CaNd2Te4 (I-42d)
functional: r2SCAN+rVV10
lowest energy change on exchanging the positions of two dissimilar atoms: 0.05 eV

TiAu2 (I4/mmm)
functional: r2SCAN
lowest energy change on exchanging the positions of two dissimilar atoms: 2.23 eV

La3Si4 (Immm)
functional: r2SCAN
remark: another defect is cheaper
lowest energy change on exchanging the positions of two dissimilar atoms: 3.92 eV

chalcopyrite ZnSiP2 (I-42d)
functional: HSE06
lowest energy change on exchanging the positions of two dissimilar atoms: 1.44 eV

Bi4As2S3 (C2/m), elements: metals
functional: r2SCAN+rVV10
lowest energy change on exchanging the positions of two dissimilar atoms: -0.08 eV

InMg2AgS4 (Cm)
functional: r2SCAN+rVV10
lowest energy change on exchanging the positions of two dissimilar atoms: 0.09 eV

Ir13Ni2 (P-1)
functional: r2SCAN
lowest energy change on exchanging the positions of two dissimilar atoms: -0.04 eV

Cu2SrSe2 (Pnma), elements: metals
functional: r2SCAN
remark: another defect is cheaper
lowest energy change on exchanging the positions of two dissimilar atoms: 3.10 eV

PdNaRbSb2 (Cmcm)
functional: r2SCAN+rVV10
lowest energy change on exchanging the positions of two dissimilar atoms: 0.87 eV

Mo4Nb5Ti2 (C2/m)
functional: r2SCAN
lowest energy change on exchanging the positions of two dissimilar atoms: -0.12 eV

AlPt3Fe2 (P4/mmm), elements: metals
functional: r2SCAN
lowest energy change on exchanging the positions of two dissimilar atoms: -0.23 eV

In3AgSb2Te2 (Cmm2), elements: metals
functional: r2SCAN+rVV10
lowest energy change on exchanging the positions of two dissimilar atoms: 0.12 eV

BiSb3Te6 (R3m)
functional: r2SCAN+rVV10
lowest energy change on exchanging the positions of two dissimilar atoms: -0.03 eV

MgNaBO3 (C2/c)
functional: r2SCAN
lowest energy change on exchanging the positions of two dissimilar atoms: 1.25 eV

Ga2SrSb2 (R-3m)
functional: r2SCAN
lowest energy change on exchanging the positions of two dissimilar atoms: 1.59 eV

Co6Y12Si (Im-3)
functional: r2SCAN
remark: another defect is cheaper
lowest energy change on exchanging the positions of two dissimilar atoms: 1.36 eV

AuRh3La6 (P21/m)
functional: r2SCAN
lowest energy change on exchanging the positions of two dissimilar atoms: 0.44 eV

K2SiP2 (Ibam)
functional: HSE06
remark: another defect is cheaper
lowest energy change on exchanging the positions of two dissimilar atoms: 4.51 eV

Ga3Co2Sc (Cmcm)
functional: r2SCAN
lowest energy change on exchanging the positions of two dissimilar atoms: 0.75 eV

Ag2InGaSe4 (I-4)
functional: r2SCAN+rVV10
lowest energy change on exchanging the positions of two dissimilar atoms: 0.06 eV

ZnHf3N (Cmcm)
functional: r2SCAN
lowest energy change on exchanging the positions of two dissimilar atoms: 3.56 eV

NiFe3P2 (Pmc21)
functional: r2SCAN
lowest energy change on exchanging the positions of two dissimilar atoms: -0.45 eV

Ba3MgSb2O9 (P63/mmc)
functional: r2SCAN
lowest energy change on exchanging the positions of two dissimilar atoms: 2.38 eV

MgSb2O6 (P-31m), elements: metals
functional: HSE06
lowest energy change on exchanging the positions of two dissimilar atoms: 3.63 eV